Relaxed structures from a DFT study of interstitial C near the interface of amorphous HfO2 on amorphous InGaZn4O7

They can include metastable forms and reference structures, such as a clean host or a free molecule. Learned potentials proposed many of the starting structures, and made any amorphous part.

A periodic cell (CGa22Hf80In22O314Zn88, charge +4), relaxed in HSE06:
527
Lattice="11 11 0 -11 11 0 0 0 26.5684" pbc="T T T"
O -6.615 8.627 0.099
O 4.535 8.665 0.213
O 2.992 6.559 0.638
O 0.19 7.251 0.613
O 2.941 17.482 0.631
O -0.057 18.153 0.584
In 1.407 2.489 0.847
Zn 2.007 8.257 0.903
O 6.597 8.676 0.903
O -4.206 8.967 0.856
O -1.276 9.506 0.857
In 1.557 13.484 0.895
O 9.495 9.503 0.978
Zn 0.137 10.848 1.022
Zn -0.026 21.798 1.012
Zn -3.664 7.098 1.085
Zn -3.399 17.683 1.15
C 5.382 8.416 1.152
O -4.844 5.56 1.321
Zn -8.194 8.387 1.341
O -9.217 9.989 1.278
O -4.848 16.411 1.322
O 1.357 4.481 1.425
O 5.34 10.977 1.375
Zn -5.128 12.768 1.389
Zn 5.772 12.87 1.438
O 1.859 10.005 1.47
In -3.032 10.518 1.55
O -5.87 10.963 1.493
O 1.313 15.455 1.457
In 7.712 10.479 1.666
Zn 4.361 5.852 1.915
Zn 4.386 17.017 1.938
O -0.229 1.58 2.022
O -0.102 12.592 2.02
Zn 3.481 10.905 2.08
Zn -7.741 11.033 2.086
O 4.977 7.898 2.232
Zn -0.867 7.951 2.206
Zn -0.854 18.96 2.237
O -3.181 12.43 2.3
Zn -5.47 9.155 2.416
O 7.677 12.388 2.456
O 2.721 12.733 2.482
O -8.458 12.819 2.47
O -5.7 14.205 2.562
O 5.355 14.287 2.619
O -2.141 4.084 2.713
Zn -4.108 4.405 2.72
O -2.14 15.087 2.719
Ga -1.784 2.312 2.814
O -2.568 7.223 2.771
O -6.793 7.845 2.794
Ga -1.678 13.34 2.774
Zn -4.121 15.245 2.763
O -2.54 18.142 2.77
Zn 1.444 5.183 3.165
Zn 1.467 16.174 3.204
O -3.964 9.933 3.537
O 3.434 5.558 3.587
O 3.438 16.461 3.628
Zn 0.921 1.856 3.711
O 0.102 6.479 3.69
O 7.055 9.853 3.676
Zn 1.034 12.766 3.706
In -7.313 14.102 3.741
O 0.116 17.469 3.705
In 3.706 14.225 3.751
Zn 5.497 8.727 3.937
O -0.711 9.155 3.919
O 4.152 10.282 3.984
O -7.067 10.604 3.959
O -0.694 20.139 3.982
In -1.98 5.686 4.137
In -1.979 16.677 4.157
Zn 5.862 11.361 4.333
O 1.725 3.559 4.39
Zn -2.833 8.66 4.435
Zn -5.254 11.185 4.372
O 1.719 14.492 4.397
O -1.044 1.858 4.53
O -1.007 12.833 4.5
Ga 3.698 18.133 4.495
O -3.93 4.875 4.647
O 2.237 8.253 4.554
O -3.958 15.868 4.638
O 2.217 19.342 4.638
Zn 8.383 8.833 4.745
Zn -0.89 10.915 4.717
Ga 0.406 7.937 4.781
Zn 10.233 10.932 4.788
Ga 0.447 18.885 4.824
Ga 3.376 6.78 4.985
O 5.004 13.038 5.02
O 1.374 11.246 5.072
O -9.719 11.323 5.115
O -6.015 13.074 5.063
Ga -8.253 10.047 5.181
Ga 2.781 9.954 5.161
O 5.046 7.518 5.41
Zn -4.661 14.353 5.535
Zn 6.348 14.357 5.517
O -2.71 7.186 5.663
O -5.936 7.403 5.67
O -2.774 18.178 5.715
Zn 0.972 4.623 5.889
O -0.991 4.938 5.873
Zn 1.002 15.628 5.914
O -1.006 15.915 5.878
Zn -1.469 3.037 6.127
Zn -4.494 6.135 6.111
O -2.113 10.385 6.107
O 8.912 10.352 6.116
Zn -1.431 14.008 6.111
Zn -4.464 17.131 6.129
O 2.384 5.966 6.333
O -4.983 10.847 6.346
O 6.021 10.81 6.336
O 2.247 17.004 6.417
O 0.132 7.902 6.592
Ga 1.22 12.299 6.634
O 0.027 18.89 6.597
Ga 1.184 1.35 6.681
O -3.243 13.408 6.731
O 7.752 13.37 6.722
Zn -5.652 8.984 6.771
Zn -6.344 12.252 6.787
Zn 4.703 12.275 6.782
O 0.452 2.993 6.932
Zn 5.277 9.005 6.935
O 3.308 9.459 6.884
O -7.622 9.628 6.876
Ga -3.324 11.494 6.936
O 0.475 13.936 6.91
O 5.334 15.486 6.899
O -5.649 15.597 6.897
Ga 7.681 11.464 6.951
In -1.564 6.564 7.336
Zn -0.82 9.554 7.367
O 2.881 12.074 7.388
O -8.164 12.176 7.449
In -1.554 17.532 7.358
Zn 3.666 16.251 7.498
Zn -0.755 20.536 7.453
O 0.059 0.323 7.706
Zn 3.697 5.187 7.668
Zn 1.874 7.594 7.739
O 0.119 11.271 7.688
Zn 1.835 18.478 7.708
O -3.39 5.525 7.979
O -3.366 16.501 8.021
O 6.23 8.242 8.398
O -4.673 8.33 8.361
In -4.411 14.661 8.441
Ga -8.336 10.435 8.476
Ga 2.678 10.444 8.494
O -5.765 13.046 8.493
O 5.254 12.99 8.507
In 6.547 14.661 8.455
Zn 0.61 3.885 8.741
O -0.286 5.609 8.72
O -1.627 8.383 8.733
O 7.677 11.201 8.746
O -3.331 11.256 8.741
Zn 0.664 14.874 8.712
O -0.273 16.581 8.73
O 3.416 6.853 8.812
O -1.631 19.365 8.779
O 1.396 20.093 8.781
O 1.438 9.118 8.886
O 2.623 15.117 8.925
O 3.464 17.888 8.9
O 2.574 4.125 8.983
Zn -7.702 13.324 9.23
Zn 3.337 13.336 9.224
Ga 0.25 11.922 9.423
Ga 0.237 0.915 9.453
Zn -6.375 8.342 9.482
In -4.253 6.455 9.625
O -6.814 10.244 9.609
O 4.195 10.216 9.622
Zn -5.271 11.552 9.619
In -4.255 17.464 9.644
Zn 4.544 8.274 9.72
Zn 5.747 11.51 9.652
O -0.325 2.584 9.822
In -3.328 9.349 9.802
O -8.971 11.732 9.841
O 2.053 11.786 9.811
O -0.308 13.59 9.797
In 7.717 9.323 9.853
O -5.675 15.928 10.043
O 5.367 15.887 10.032
In -0.123 8.963 10.299
O -0.912 10.9 10.36
O 10.096 10.88 10.385
Zn -2.746 12.356 10.431
Zn 8.284 12.353 10.425
O -3.652 14.129 10.412
O 7.389 14.121 10.398
In -0.052 19.95 10.356
In 3.283 5.539 10.504
Ga -0.709 5.939 10.461
In 3.314 16.489 10.472
Ga -0.696 16.921 10.465
O -2.552 6.117 10.872
O -4.934 7.984 10.861
O 6.233 8.046 10.923
O -2.544 17.109 10.872
O -6.944 13.096 11.05
O 4.101 13.081 11.045
O 0.573 18.113 11.04
O 0.51 7.163 11.056
O -4.107 10.992 11.088
O 6.952 10.999 11.109
Zn 5.596 14.338 11.382
Zn -5.446 14.358 11.372
O -2.078 8.883 11.477
In -7.672 10.972 11.546
In 3.327 11.016 11.548
O -1.995 19.862 11.52
Zn -2.543 4.267 11.631
O 3.745 7.335 11.591
Zn -2.557 15.266 11.634
O -0.523 4.571 11.7
O -0.561 15.556 11.712
Zn -0.231 2.631 11.784
Zn -0.219 13.629 11.757
O -9.408 9.785 11.923
O 1.565 9.908 11.954
Zn 2.025 8.052 12.122
O 2.31 15.6 12.086
O 3.732 17.885 12.102
O 2.401 4.699 12.19
Zn -1.577 10.641 12.238
Zn 2.075 18.936 12.177
Zn 9.417 10.637 12.259
O -1.918 12.614 12.284
O 9.095 12.618 12.307
Zn -8.24 13.683 12.424
Zn 2.769 13.686 12.421
Zn -2.679 7.392 12.549
Zn -2.714 18.385 12.535
Ga -5.821 7.944 12.582
Ga 5.175 8.03 12.606
O -6.29 9.724 12.578
O 4.746 9.829 12.614
Zn -4.636 10.783 12.94
O 1.038 1.842 12.972
Zn 6.411 10.833 12.96
O 1.025 12.876 12.987
Zn 0.558 5.492 13.096
Zn 0.569 16.439 13.08
O -5.857 14.996 13.194
O 5.163 15.023 13.17
O -4.434 7.04 13.423
O 6.519 7.013 13.41
O -7.246 11.926 13.456
O 3.703 12.002 13.463
O -2.793 4.125 13.555
O -2.813 15.102 13.558
Zn 3.504 16.144 13.615
O 1.451 7.166 13.728
Zn -9.95 10.854 13.701
Zn 1.036 10.906 13.707
Zn 3.492 4.963 13.825
O -4.451 12.608 13.798
O 6.563 12.648 13.795
O 1.384 18.119 13.781
O -1.404 6.671 13.867
O -0.804 9.99 13.872
Ga -2.728 13.275 13.855
Ga 8.292 13.299 13.876
O -1.468 17.666 13.889
O -0.79 20.985 13.893
Zn -4.488 5.099 13.971
Zn -4.5 16.081 13.966
Zn -0.233 8.15 14.313
O -3.841 9.602 14.295
O 7.18 9.583 14.272
Zn -0.264 19.119 14.325
O 2.94 3.133 14.446
O 2.97 14.248 14.432
O -0.061 4.288 14.64
O 4.498 8.16 14.623
Zn -6.918 10.246 14.612
Zn 4.065 10.31 14.594
O -0.067 15.282 14.65
O -6.476 8.207 14.734
Hf -6.18 13.196 14.706
Hf 4.819 13.268 14.676
O -8.81 9.724 14.891
O 2.196 9.757 14.907
Hf 1.091 2.668 14.998
Hf 1.151 13.719 14.986
O -1.713 12.528 15.187
O 9.342 12.561 15.192
Hf -1.724 16.262 15.346
Hf -1.706 5.283 15.357
Hf 2.574 7.731 15.403
Hf -2.262 10.342 15.374
Hf 8.746 10.324 15.378
O 3.12 16.776 15.44
Hf 2.572 18.72 15.422
O 3.052 5.759 15.511
Hf 6.515 7.841 15.504
Hf -4.49 7.856 15.531
O -3.718 5.913 15.613
O -10.03 11.835 15.604
O 0.968 11.887 15.608
O -3.739 16.893 15.609
O -6.227 11.671 16.04
O 4.771 11.709 16.004
O -5.925 14.771 16.05
O 5.128 14.79 16.041
O 0.638 7.947 16.13
O -2.521 8.357 16.111
O -2.536 19.347 16.108
O -2.786 3.785 16.239
O -2.819 14.77 16.239
O 0.64 18.957 16.16
O 7.537 11.484 16.521
O -0.745 10.014 16.613
O -3.46 11.458 16.575
O -0.766 20.999 16.64
O 1.793 3.29 16.817
O 1.836 14.329 16.823
Hf -9.697 10.265 16.873
Hf 1.311 10.296 16.859
O -5.608 6.567 17.022
O 5.392 6.585 17.004
O -5.12 9.096 17.03
O 5.839 9.117 16.951
O -1.168 6.041 17.149
Hf 3.403 15.632 17.097
O -1.193 17.025 17.14
Hf 3.351 4.597 17.166
O -8.102 8.763 17.195
O 2.9 8.758 17.182
Hf -2.271 13.075 17.22
Hf 8.739 13.079 17.217
Hf -4.399 4.732 17.369
Hf -0.908 8.061 17.446
Hf -4.421 15.711 17.36
Hf -0.911 19.034 17.459
Hf 5.85 11.074 17.637
Hf -5.149 11.056 17.684
O -0.749 14.505 18.046
O -0.757 3.51 18.079
O -9.067 11.679 18.099
O 1.947 11.705 18.08
Hf -6.528 7.924 18.188
Hf 4.477 7.935 18.165
O -0.85 1.034 18.295
O 2.977 6.218 18.339
O -0.856 12.039 18.309
O -3.761 13.859 18.333
O 7.247 13.87 18.321
O 2.978 17.215 18.306
Hf 0.896 2.285 18.52
Hf 0.916 13.309 18.504
O -6.12 15.256 18.505
O 4.889 15.262 18.497
O 0.331 9.401 18.635
O 0.308 20.393 18.656
O -3.316 5.83 18.758
O -3.332 16.827 18.759
O -2.24 8.67 18.926
O -2.268 19.652 18.904
O -6.284 9.872 18.981
O 4.766 9.872 18.96
O -3.511 11.275 19.037
O 7.497 11.283 18.98
O 2.327 3.793 19.195
Hf -1.452 5.096 19.184
O -5.92 12.478 19.223
O 5.101 12.485 19.21
O 2.321 14.785 19.23
Hf -1.446 16.074 19.172
O 0.309 17.861 19.344
O 0.332 6.884 19.379
Hf -1.636 10.61 19.565
Hf 9.357 10.595 19.554
O -5.363 7.423 19.837
O 5.599 7.381 19.828
Hf 1.867 16.683 20.043
Hf 1.87 5.692 20.059
Hf -6.82 14.199 20.078
Hf 4.184 14.23 20.08
Hf -3.354 18.597 20.21
Hf -3.335 7.672 20.278
Hf -3.8 12.97 20.319
Hf 7.197 12.979 20.272
O -2.366 3.638 20.383
Hf 1.069 8.762 20.356
O -2.351 14.607 20.373
Hf 1.045 19.748 20.372
O 0.617 1.993 20.531
Hf 4.371 10.962 20.545
O 0.633 12.987 20.519
O 2.756 7.563 20.639
O -8.617 10.28 20.638
O 2.413 10.297 20.557
Hf -6.664 10.954 20.57
O 2.757 18.572 20.604
O -0.052 4.681 20.738
O -0.058 15.655 20.712
O 8.964 12.118 20.823
O -1.997 6.403 20.92
O -2.022 12.1 20.874
O -2.007 17.369 20.901
O -0.108 10.332 21.055
O -5.111 14.422 21.092
O 5.894 14.386 21.122
O -0.14 21.333 21.054
O 3.559 4.981 21.188
O -7.684 12.65 21.196
O 3.341 12.655 21.176
O 3.58 16.015 21.175
O -2.628 9.508 21.312
O 8.353 9.485 21.272
O -4.857 11.507 21.434
O 6.186 11.493 21.416
Hf -1.014 2.722 21.563
Hf -0.984 13.717 21.553
Hf -6.305 7.383 21.662
Hf 4.679 7.377 21.66
Hf 1.596 11.71 21.816
O -6.293 9.43 21.912
O 4.771 9.412 21.858
Hf -9.443 11.709 21.85
O 6.741 7.888 22.11
O -0.052 8.003 22.108
O -0.082 18.979 22.079
O -4.274 7.981 22.156
O 1.379 16.958 22.29
Hf -0.75 5.865 22.412
O 1.4 5.973 22.373
Hf -0.771 16.873 22.411
Hf 6.722 9.948 22.559
O -5.237 5.896 22.655
Hf -4.41 10.031 22.71
O -3.186 13.522 22.671
O 7.892 13.544 22.684
O 5.652 5.89 22.757
Hf -1.14 9.896 22.826
Hf -4.484 15.065 22.943
Hf 6.545 15.08 22.948
Hf -1.051 20.865 22.886
O -0.193 1.148 22.952
O 1.739 3.243 22.958
O 1.716 9.748 23.003
O -0.139 12.139 22.963
O 1.735 14.305 23.008
Hf 2.955 4.662 23.105
O -9.541 9.741 23.079
Hf 2.939 15.749 23.115
O -0.688 3.936 23.192
O -0.726 14.935 23.177
O 3.541 18.249 23.343
O -2.7 5.505 23.421
O 3.517 7.322 23.373
O -2.753 16.506 23.402
Hf 1.488 7.775 23.486
O 8.283 10.886 23.514
Hf 1.509 18.703 23.475
O -2.73 10.887 23.582
O -6.393 14.468 23.622
O 4.608 14.563 23.635
O -8.7 11.976 23.822
O 2.399 12.042 23.76
O -2.209 19.309 23.834
O -2.161 8.306 23.853
Hf -3.879 7.08 24.094
Hf -3.88 18.075 24.085
O -5.299 11.588 24.233
O 5.714 11.783 24.278
Hf 0.522 2.465 24.475
O -4.939 8.888 24.489
O 6.037 8.953 24.453
Hf 0.496 13.527 24.497
O -0.063 17.76 24.493
O 0.029 6.735 24.593
Hf -3.273 12.523 24.635
Hf 7.809 12.533 24.577
O -0.118 9.596 24.695
Hf -6.988 12.874 24.836
Hf 4.001 13.024 24.835
Zn -1.886 4.182 24.867
O 2.56 5.63 24.904
O -3.849 14.602 24.941
O 7.161 14.58 24.946
Zn -1.898 15.167 24.868
O 2.417 16.706 24.853
O -0.288 20.718 24.861
Hf 1.852 10.52 24.951
O -1.457 2.141 25.121
Hf -9.207 10.433 25.091
O -1.492 13.123 25.098
O -5.386 6.156 25.261
O 5.621 6.195 25.35
O 2.276 8.496 25.35
O 2.147 19.415 25.272
Hf 3.907 7.112 25.38
Hf -7.1 7.164 25.451
O 2.352 2.916 25.6
O 2.341 13.959 25.619
O -0.052 4.132 25.733
Hf -1.151 8.114 25.652
O -0.077 15.168 25.717
Hf -1.173 19.106 25.676
Hf 5.6 10.436 25.813
O -7.355 11.038 25.763
O 3.662 11.092 25.76
O -2.739 6.929 25.926
O -2.814 17.956 25.926
Hf -5.453 10.195 26.025
O 0.805 11.913 26.021
O 0.747 0.916 26.07
Zn -5.114 15.352 26.237
Zn 5.921 15.439 26.244
Hf 1.097 5.59 26.335
O 7.374 11.29 26.255
O -3.75 11.421 26.319
O -5.93 13.586 26.357
O 5.04 13.685 26.398
Hf 1.063 16.651 26.405
